First-principles data

Calculations on C8H20AsLiO4 [C2/c] (at 9 GPa) with r2SCAN+D3(BJ) yield a volume of 6.5 Å³/atom.
With HSE06, we obtain for Mg7SnO8 [R-3m] a theoretical smallest direct gap of 1.290 eV and a hole mass (harmonic mean over directions) of 0.952 m_e.